Computed values

formula	symmetry	theory	Fröhlich coupling constant α for electrons	e⁻ polaron binding energy [meV]	electron polaron effective mass [m_e]	hole Fröhlich coupling constant	h⁺ polaron binding energy [meV]	m_pol (holes) [m_e]
RhSbSe₄	C2/m, monoclinic	r2SCAN+rVV10 and r2SCAN	0.612	12	1.8	0.398	7.7	0.42